Q: What does PBEsol on HSE06 geometries give for Re in an interstitial position in Si (charge 0, spin 1/2, about D2 symmetry, nucleus: Si with 4 Si at 2.35 to 2.36 Å, 4.5 Å from the atom with the most spin, mean of 4 alike, the higher in isotropic coupling's size of 2 such) (remark: not a gapped ground state in this method; sensitive to the k-mesh)?
A: The net spin on the atom (in its Voronoi cell) is 0.007 electrons.

Q: What does r2SCAN on HSE06 geometries give for a defect pair of N incorporated on the C sublattice and a missing C atom in zinc-blende SiC (3C polytype, charge 0, spin 1/2, about Cs symmetry, nucleus: Si with 4 C at 1.88 to 1.89 Å, 3.06 Å from the atom with the most spin, mean of 2 alike)?
A: The net spin on the atom (in its Voronoi cell) is 0.014 electrons.